First-principles data

NH2NH adsorbed on Ru(10-15) precovered with 5.9 C2H5 per nm², 1.35 nm² cell | rev-vdW-DF2 (remark: the layer rearranges into a higher form than its reference, and a lower one may exist; the layer has a lower arrangement that the search missed; the search may have missed a lower arrangement of the layer) | shortest bond from adsorbate N to surface Ru 2.04 Å | longest N-H bond length within the adsorbate 1.04 Å | N-N bond length within the adsorbate 1.45 Å